crystal & space group & case & method & remark & result & lab value \\
\hline
Co2 Ge1 Si1 Sr1 & #107 & on the lattice of SrRh2SiGe & HSE & doubtful: the cell isn't fully relaxed & computed band gap 0.00 eV & - \\
Ti4AlCN2 & P-6m2 & - & r²SCAN & - & volume 11.6 Å³ per atom & - \\
monoclinic AgNCO & P2$_1$/m & at 3 GPa & GW (G0W0 from PBE) & - & computed band gap 4.81 eV & - \\
monoclinic AlNbO4 & C2/m & +1.6% uniaxial strain along [010], other dimensions held & r²SCAN & doubtful & mean electron effective mass 1.36 electron masses & - \\
trigonal ordered Hg$_{0.375}$Zn$_{0.625}$S$_{0.75}$Te$_{0.25}$ & P3m1 & - & r²SCAN & - & volume 24.1 Å³ per atom & - \\
monoclinic TiHf$_2$Si$_2$ & C2/m & - & SOGGA11 & - & density of states within about 0.2 eV of the Fermi level 0.649 states/eV per atom & - \\
YFeI & P-3m1 & on the lattice of YGaI & vdW-DF2 & - & net magnetic moment 0.35 μB per atom & - \\
tetragonal AlCu$_7$ & I4/mmm & - & DFT-LDA & - & density of states within about 0.2 eV of the Fermi level 0.288 states/eV per atom & - \\
Cs2GeClBr3 & Immm & -2% biaxial strain in the (001) plane & GGA-PBEsol & - & mean electron effective mass 0.15 electron masses & - \\
trigonal InNi$_2$AgSb & P3m1 & - & PET-OMat-S (machine-learned potential) & - & volume 17.5 Å³ per atom & - \\
tetragonal CoSe & I4/m & - & HSE & - & computed band gap 0.00 eV & - \\
tetragonal MoZr$_2$Sb & P4/mmm & - & PET-OMat-S (machine-learned potential) & - & elastic constant C44 37.01 GPa; Poisson's ratio (Hill average) 0.336; longitudinal speed of sound in a polycrystal 4.789 km/s; transverse speed of sound in a polycrystal 2.381 km/s; elastic Debye temperature 290.9 K & - \\
monoclinic Sn$_4$LaSr & P2/m & - & MACE-MPA-0 (machine-learned potential) & - & bulk modulus 42 GPa & - \\
PdSe2 & Pnnm & - & r²SCAN+D3(BJ) & - & lattice constant a 5.084 Å; lattice constant b 6.141 Å; lattice constant c 3.929 Å; density 7.158 g/cm³; mean distance to the nearest neighbour 2.447 Å; shortest distance from Pd to another atom 2.559 Å & PdSe2 (distorted pyrite-type orthorhombic, Pbca): density = 6.77 g/cm³ \\
cubic Pt$_7$Co & Fm-3m & +2% (001) biaxial strain, out-of-plane dimension fixed & HSE & - & computed band gap 0.00 eV & - \\
tetragonal NbHf$_4$C$_4$ & I4/m & -3% isotropic strain within the (001) plane & TPSS & - & computed band gap 0.00 eV & - \\
orthorhombic WRh$_2$MnO$_8$ & Cmmm & -2.4% isotropic strain within the (100) plane & PBEsol+DMFT & - & largest lasting moment of a d shell in the paramagnet 2.968 μB; largest instantaneous moment of a d shell 3.144 μB & - \\
CrRhPd6 & P4/mmm & - & PET-OMat-S (machine-learned potential) & not the ground state & formation energy 0.01 eV per atom & - \\
orthorhombic Cu$_2$Cr$_4$CN & Pmm2 & +1.5% strain along [001], no Poisson relaxation & GGA-PBEsol & doubtful & net magnetic moment 0.02 μB per atom & - \\
Hg6S5Se & C222 & - & r²SCAN & - & volume 26.6 Å³ per atom & - \\
trigonal Ni$_3$IrGe$_2$ & P3m1 & - & PET-OMat-S (machine-learned potential) & - & formation energy -0.20 eV per atom & - \\
Ba3Ga3Si2SbO14 & P321 & - & GW (G0W0 from r²SCAN) & - & computed band gap 6.08 eV & - \\
tetragonal AuRbCs$_4$O$_2$S & P4/mmm & - & HSE & - & mean electron effective mass 0.89 electron masses & - \\
cubic AlFe$_3$ & Fm-3m & - & PET-OMat-S (machine-learned potential) & - & volume 11.7 Å³ per atom & - \\